[PET-OMAD-S (machine-learned potential)] Hf₅TiRh₈In₂ [P2/m]: mean atomic volume = 16.5 Å^3/atom
[r²SCAN] ilmenite-type ZnSnO₃: mean atomic volume = 11.5 Å^3/atom
[GGA-PBEsol] Sr₂CuS₃ [Immm]: mean atomic volume = 22.8 Å^3/atom
[GGA-PBEsol] ordered Sr₂Al₂.₅Ga₀.₅ [Amm2]: mean atomic volume = 29.0 Å^3/atom